Calculated properties

Calculations on AlAs₂Ga₂Sb in #21 with DFT (r2SCAN) (remark: doubtful: the cell and its end members may not have kept one structure) yield a mixing energy relative to Ga₂AlSb₃ and Ga₂AlAs₃ in the F222 structure of 28.29 meV/atom.